Compound	Case	Functional	Remark	Result
the reaction CCCCC* → CCCC* + C* on Ru(10-15)	-	harmonic transition-state theory on r2SCAN+rVV10//rev-vdW-DF2	the same calculation in rev-vdW-DF2 missed its lab check on barriers	log10(k_1/s⁻¹), forward step, T = 200 °C 1.7; log10(k_1/s⁻¹), forward step, T = 300 °C 3.7; log10(k_1/s⁻¹), forward step, T = 400 °C 5.1; log10(k_rev/s⁻¹) at 300 °C, per site at unit coverages -2.8
H abstraction from adsorbed SiH2OC(CH3)(CHC(CH3)(O)), giving SiHOC(CH3)(CHC(CH3)(O))* + H*, on Co(0001)	-	harmonic transition-state theory on RPBE//rev-vdW-DF2	the barrier may be far too high, as the path may not begin at the reactant's lowest pose	log10(k_1/s⁻¹), forward step, T = 200 °C 11.3; log10(k_1/s⁻¹), forward step, T = 300 °C 11.7; log10(k_1/s⁻¹), forward step, T = 400 °C 12.0; log10(k_rev/s⁻¹) at 300 °C, per site at unit coverages 10.4
the reaction SiFI* → SiI* + F* on Ni-terminated δ-Ni2Si(100) (axes b < a < c)	-	harmonic transition-state theory on r2SCAN+rVV10//rev-vdW-DF2	the same calculation in rev-vdW-DF2 missed its lab check on barriers; an adsorbate has partly split	log10(k_1/s⁻¹), forward step, T = 200 °C -2.1; log10(k_1/s⁻¹), forward step, T = 300 °C 0.5; log10(k_1/s⁻¹), forward step, T = 400 °C 2.3
reaction Ta(N(CH3)2)(NH3)* → Ta(HN(CH3)2)(NH2)* on N-terminated ε-TaN(10-11)	-	harmonic transition-state theory on r2SCAN+rVV10//rev-vdW-DF2	the same calculation in rev-vdW-DF2 missed its lab check on barriers	log10(k_1/s⁻¹), forward step, T = 200 °C 4.0; log10(k_1/s⁻¹), forward step, T = 300 °C 5.5; log10(k_1/s⁻¹), forward step, T = 400 °C 6.5; log10(k_rev/s⁻¹) at 300 °C 4.3
bond scission of adsorbed Mo(CH2CHCH2) that gives Mo(CH2CHCH)* and H* on molybdenum (110)	-	harmonic transition-state theory on RPBE//rev-vdW-DF2	-	log10(k_1/s⁻¹), forward step, T = 200 °C 5.3; log10(k_1/s⁻¹), forward step, T = 300 °C 6.7; log10(k_1/s⁻¹), forward step, T = 400 °C 7.7; log10(k_rev/s⁻¹) at 300 °C, per site at unit coverages 3.6
the reaction Ir(CH2CHCH2)(CO)2* → Ir(CO)2* + CH2CHCH2* on Ir(211)	-	harmonic transition-state theory on RPBE//rev-vdW-DF2	-	log10(k_1/s⁻¹), forward step, T = 200 °C 9.6; log10(k_1/s⁻¹), forward step, T = 300 °C 10.3; log10(k_1/s⁻¹), forward step, T = 400 °C 10.7; log10(k_rev/s⁻¹) at 300 °C, per site at unit coverages 1.9
reaction SiCl* → Cl* + Si* on Si-terminated ZrSi2(021) (axes c < a < b)	-	harmonic transition-state theory on r2SCAN+rVV10//rev-vdW-DF2	the same calculation in rev-vdW-DF2 missed its lab check on barriers	log10(k_1/s⁻¹), forward step, T = 200 °C 3.8; log10(k_1/s⁻¹), forward step, T = 300 °C 5.3; log10(k_1/s⁻¹), forward step, T = 400 °C 6.4; log10(k_rev/s⁻¹) at 300 °C, per site at unit coverages 1.8
the reaction Rh(Me-amd)(CO)* → Rh(CO)* + Me-amd* on Si-terminated MnP-type RhSi(011) (axes b < a < c)	Me-amd: N,N'-dimethylacetamidinate	harmonic transition-state theory on r2SCAN+rVV10//rev-vdW-DF2	the same calculation in rev-vdW-DF2 missed its lab check on barriers	log10(k_1/s⁻¹), forward step, T = 200 °C 8.0; log10(k_1/s⁻¹), forward step, T = 300 °C 8.8; log10(k_1/s⁻¹), forward step, T = 400 °C 9.3; log10(k_rev/s⁻¹) at 300 °C, per site at unit coverages 9.4
reaction of adsorbed SiCl with adsorbed H to form adsorbed HCl and adsorbed Si on Si-terminated IrSi(011) (indexed with b < a < c)	-	harmonic transition-state theory on RPBE//rev-vdW-DF2	-	log10 of the forward rate coefficient in s⁻¹ per surface site at 200 °C, for unit coverages of the reactants -2.3; log10 of the forward rate coefficient in s⁻¹ per surface site at 300 °C, for unit coverages of the reactants 0.4; log10 of the forward rate coefficient in s⁻¹ per surface site at 400 °C, for unit coverages of the reactants 2.4; log10(k_rev/s⁻¹) at 300 °C, per site at unit coverages 9.7
the reaction CH2NH* → CHNH* + H* on Mo/Si-terminated tetragonal MoSi2(110)	-	harmonic transition-state theory on r2SCAN+rVV10//rev-vdW-DF2	the same calculation in rev-vdW-DF2 missed its lab check on barriers	log10(k_1/s⁻¹), forward step, T = 200 °C 6.9; log10(k_1/s⁻¹), forward step, T = 300 °C 8.0; log10(k_1/s⁻¹), forward step, T = 400 °C 8.9; log10(k_rev/s⁻¹) at 300 °C, per site at unit coverages 6.6; base-10 logarithm of the reactive sticking coefficient at 300 °C 0.0
the reaction CH3CH* → CH3C* + H* on Si-terminated NbSi2(10-12)	-	harmonic transition-state theory on rev-vdW-DF2	this method missed its lab check on barriers	log10(k_1/s⁻¹), forward step, T = 200 °C 9.1; log10(k_1/s⁻¹), forward step, T = 300 °C 9.8; log10(k_1/s⁻¹), forward step, T = 400 °C 10.3; log10(k_rev/s⁻¹) at 300 °C, per site at unit coverages 7.3
dissociation of SiHN(C(CH3)(NCH3))(CH3)* into Me-amd* and SiH* on Cu(111)	Me-amd: N,N'-dimethylacetamidinate	harmonic transition-state theory on RPBE//rev-vdW-DF2	-	log10(k_1/s⁻¹), forward step, T = 200 °C 6.5; log10(k_1/s⁻¹), forward step, T = 300 °C 7.5; log10(k_1/s⁻¹), forward step, T = 400 °C 8.3; log10(k_rev/s⁻¹) at 300 °C, per site at unit coverages 9.9
surface reaction CHCCCH2CHC* + O* ⟶ CHCCCHCHC* + OH* on the Rh(211) slab	-	harmonic transition-state theory on r2SCAN+rVV10//rev-vdW-DF2	the same calculation in rev-vdW-DF2 missed its lab check on barriers; the slab's lower magnetic state isn't used	log10 of the forward rate coefficient in s⁻¹ per surface site at 200 °C, for unit coverages of the reactants 0.8; log10 of the forward rate coefficient in s⁻¹ per surface site at 300 °C, for unit coverages of the reactants 2.9; log10 of the forward rate coefficient in s⁻¹ per surface site at 400 °C, for unit coverages of the reactants 4.4; log10(k_rev/s⁻¹) at 300 °C, per site at unit coverages -0.5
the reaction AlH(CH3)2* + TaF5* → AlH(CH3)2F* + TaF4* on Al-terminated Al3Ta(110)	-	harmonic transition-state theory on rev-vdW-DF2	this method missed its lab check on barriers	log10 of the forward rate coefficient in s⁻¹ per surface site at 200 °C, for unit coverages of the reactants 6.8; log10 of the forward rate coefficient in s⁻¹ per surface site at 300 °C, for unit coverages of the reactants 8.0; log10 of the forward rate coefficient in s⁻¹ per surface site at 400 °C, for unit coverages of the reactants 8.9; log10(k_rev/s⁻¹) at 300 °C, per site at unit coverages 2.9
the reaction CH3N(C)CH3* → N(CH3)2* + C* on Al/Ni-terminated NiAl(110)	-	harmonic transition-state theory on optB88-vdW//rev-vdW-DF2	the same calculation in rev-vdW-DF2 missed its lab check on barriers	log10(k_1/s⁻¹), forward step, T = 200 °C 3.6; log10(k_1/s⁻¹), forward step, T = 300 °C 5.0; log10(k_1/s⁻¹), forward step, T = 400 °C 6.0; log10(k_rev/s⁻¹) at 300 °C, per site at unit coverages 6.9
the reaction Ti(C2H5)I3* + H* → TiI3* + C2H6* on Al-terminated γ-TiAl(110)	-	harmonic transition-state theory on RPBE//rev-vdW-DF2	a much lower path may exist	log10 of the forward rate coefficient in s⁻¹ per surface site at 200 °C, for unit coverages of the reactants -0.2; log10 of the forward rate coefficient in s⁻¹ per surface site at 300 °C, for unit coverages of the reactants 2.2; log10 of the forward rate coefficient in s⁻¹ per surface site at 400 °C, for unit coverages of the reactants 3.8; log10(k_rev/s⁻¹) at 300 °C, per site at unit coverages -5.0
loss of one H atom from adsorbed CH2NH2 to the surface, forming CH2NH* and H*, on Si-terminated TaSi2(10-12)	-	harmonic transition-state theory on optB88-vdW//rev-vdW-DF2	the same calculation in rev-vdW-DF2 missed its lab check on barriers	log10(k_1/s⁻¹), forward step, T = 200 °C 1.8; log10(k_1/s⁻¹), forward step, T = 300 °C 3.8; log10(k_1/s⁻¹), forward step, T = 400 °C 5.2
the reaction Hf(N(CH3)2)(NH)* → Hf(N(CH3)2)N* + H* on Hf/N-terminated HfN(100)	-	harmonic transition-state theory on rev-vdW-DF2	this method missed its lab check on barriers; the program warned about an electronic state; the barrier may be too low, as DFT didn't follow the whole path	log10(k_1/s⁻¹), forward step, T = 200 °C 1.3; log10(k_1/s⁻¹), forward step, T = 300 °C 3.3; log10(k_1/s⁻¹), forward step, T = 400 °C 4.8; log10(k_rev/s⁻¹) at 300 °C, per site at unit coverages 7.1
CH3CH(CH2)CH3 ligand detachment from Rh(CH3CH(CH2)CH3)(CO)2* to give Rh(CO)2* and CH3CH(CH2)CH3* on the Al/Rh termination of RhAl(110)	-	harmonic transition-state theory on rev-vdW-DF2	this method missed its lab check on barriers	log10(k_1/s⁻¹), forward step, T = 200 °C 7.9; log10(k_1/s⁻¹), forward step, T = 300 °C 8.8; log10(k_1/s⁻¹), forward step, T = 400 °C 9.4; log10(k_rev/s⁻¹) at 300 °C, per site at unit coverages 5.6
surface reaction AlClI3_ads → AlI3_ads + Cl_ads on IrAl(110), Al/Ir termination	-	harmonic transition-state theory on r2SCAN+rVV10//rev-vdW-DF2	the same calculation in rev-vdW-DF2 missed its lab check on barriers; a bond is so stretched that an adsorbate may be little more than its pieces; the path may rise further; the barrier may be far too high, as the path may not begin at the reactant's lowest pose; only an estimate, as no saddle converged	log10(k_1/s⁻¹), forward step, T = 200 °C -4.4; log10(k_1/s⁻¹), forward step, T = 300 °C -1.5; log10(k_1/s⁻¹), forward step, T = 400 °C 0.5
surface reaction SiH3F_ads → SiH2F_ads + H_ads on CoSi(100), Co/Si termination	-	harmonic transition-state theory on r2SCAN+rVV10//rev-vdW-DF2	the same calculation in rev-vdW-DF2 missed its lab check on barriers; it probably has a faster way to split; the slab's lower magnetic state isn't used	log10(k_1/s⁻¹), forward step, T = 200 °C 12.1; log10(k_1/s⁻¹), forward step, T = 300 °C 12.3; log10(k_1/s⁻¹), forward step, T = 400 °C 12.3; log10(k_rev/s⁻¹) at 300 °C, per site at unit coverages 8.2; base-10 logarithm of the reactive sticking coefficient at 300 °C 0.0
surface reaction CH3OH(a) → CH3(a) + OH(a) over Si-terminated PtSi(011) (axes b < a < c)	-	harmonic transition-state theory on r2SCAN+rVV10//rev-vdW-DF2	the same calculation in rev-vdW-DF2 missed its lab check on barriers	log10(k_1/s⁻¹), forward step, T = 200 °C 6.3; log10(k_1/s⁻¹), forward step, T = 300 °C 7.6; log10(k_1/s⁻¹), forward step, T = 400 °C 8.5; log10(k_rev/s⁻¹) at 300 °C, per site at unit coverages -17.0; base-10 logarithm of the reactive sticking coefficient at 300 °C -0.4
loss of one Cl atom from adsorbed Al(CH3)2Cl to the surface, forming Al(CH3)2* and Cl*, on Al-terminated RuAl(100)	-	harmonic transition-state theory on optB88-vdW//rev-vdW-DF2	the same calculation in rev-vdW-DF2 missed its lab check on barriers	log10(k_1/s⁻¹), forward step, T = 200 °C 7.7; log10(k_1/s⁻¹), forward step, T = 300 °C 8.7; log10(k_1/s⁻¹), forward step, T = 400 °C 9.3; log10(k_rev/s⁻¹) at 300 °C, per site at unit coverages 11.9; base-10 logarithm of the reactive sticking coefficient at 300 °C 0.0
the reaction SiI3N(C(CH3)(NCH3))(CH3)* → Me-amd* + SiI3* on Si-terminated CoSi2(111)	Me-amd: N,N'-dimethylacetamidinate	harmonic transition-state theory on RPBE//rev-vdW-DF2	a lower, chelated state may have been missed; only an estimate, as no saddle converged; the reactant is unbound in this method, so this means little	log10(k_1/s⁻¹), forward step, T = 200 °C 0.7; log10(k_1/s⁻¹), forward step, T = 300 °C 2.8; log10(k_1/s⁻¹), forward step, T = 400 °C 4.3
the reaction HCN* → CH* + N* on Si-terminated HfSi(210) (axes b < c < a)	-	harmonic transition-state theory on optB88-vdW//rev-vdW-DF2	the same calculation in rev-vdW-DF2 missed its lab check on barriers	log10(k_1/s⁻¹), forward step, T = 200 °C 5.9; log10(k_1/s⁻¹), forward step, T = 300 °C 7.2; log10(k_1/s⁻¹), forward step, T = 400 °C 8.1; log10(k_rev/s⁻¹) at 300 °C, per site at unit coverages -1.8; base-10 logarithm of the reactive sticking coefficient at 300 °C 0.0
the reaction SiH2N(CH3)2* → N(CH3)2* + SiH2* on Si-terminated C49-TiSi2(021) (axes a < c < b)	-	harmonic transition-state theory on rev-vdW-DF2	this method missed its lab check on barriers; no saddle was found on the path	log10(k_1/s⁻¹), forward step, T = 200 °C 11.8; log10(k_1/s⁻¹), forward step, T = 300 °C 12.4; log10(k_1/s⁻¹), forward step, T = 400 °C 12.8; log10(k_rev/s⁻¹) at 300 °C, per site at unit coverages 9.5
the reaction COH* → OH* + C* on Al-terminated Al3Ti(110)	-	harmonic transition-state theory on r2SCAN+rVV10//rev-vdW-DF2	the same calculation in rev-vdW-DF2 missed its lab check on barriers	log10(k_1/s⁻¹), forward step, T = 200 °C 8.8; log10(k_1/s⁻¹), forward step, T = 300 °C 9.5; log10(k_1/s⁻¹), forward step, T = 400 °C 10.0
the reaction MoO(NH)* → Mo(NH)* + O* on Mo/N-terminated β-Mo2N(001)	-	harmonic transition-state theory on rev-vdW-DF2	this method missed its lab check on barriers; the saddle has no imaginary mode on a rigid slab	log10(k_1/s⁻¹), forward step, T = 200 °C -9.2; log10(k_1/s⁻¹), forward step, T = 300 °C -5.3; log10(k_1/s⁻¹), forward step, T = 400 °C -2.6
step in which adsorbed Ti(NH2)Cl2 and adsorbed H react to give adsorbed Ti(NH2)Cl and adsorbed HCl on N/Ti-terminated TiN(100)	-	harmonic transition-state theory on RPBE//rev-vdW-DF2	only an estimate, as no saddle converged; a reactant or product has no intact minimum	log10 of the forward rate coefficient in s⁻¹ per surface site at 200 °C, for unit coverages of the reactants -7.2; log10 of the forward rate coefficient in s⁻¹ per surface site at 300 °C, for unit coverages of the reactants -3.5; log10 of the forward rate coefficient in s⁻¹ per surface site at 400 °C, for unit coverages of the reactants -0.9
ligand loss from Al(N(CH3)2)2Cl* to give Al(N(CH3)2)Cl* and N(CH3)2* on aluminum/scandium-terminated Al3Sc(111)	-	harmonic transition-state theory on RPBE//rev-vdW-DF2	-	log10(k_1/s⁻¹), forward step, T = 200 °C 5.8; log10(k_1/s⁻¹), forward step, T = 300 °C 7.1; log10(k_1/s⁻¹), forward step, T = 400 °C 8.0; log10(k_rev/s⁻¹) at 300 °C, per site at unit coverages 5.6; base-10 logarithm of the reactive sticking coefficient at 300 °C -7.8
the reaction CH3CH2CH2* → CH3CH2CH* + H* on Ni/Si-terminated NiSi(111)	-	harmonic transition-state theory on optB88-vdW//rev-vdW-DF2	the same calculation in rev-vdW-DF2 missed its lab check on barriers; the barrier may be too low, as DFT didn't follow the whole path	log10(k_1/s⁻¹), forward step, T = 200 °C -1.1; log10(k_1/s⁻¹), forward step, T = 300 °C 1.3; log10(k_1/s⁻¹), forward step, T = 400 °C 3.0; log10(k_rev/s⁻¹) at 300 °C, per site at unit coverages 2.1
CH3N* → CH3* + N* on Si-terminated TiSi(210) (b < c < a)	-	harmonic transition-state theory on rev-vdW-DF2	this method missed its lab check on barriers	log10(k_1/s⁻¹), forward step, T = 200 °C -3.7; log10(k_1/s⁻¹), forward step, T = 300 °C -0.7; log10(k_1/s⁻¹), forward step, T = 400 °C 1.4; log10(k_rev/s⁻¹) at 300 °C, per site at unit coverages 0.4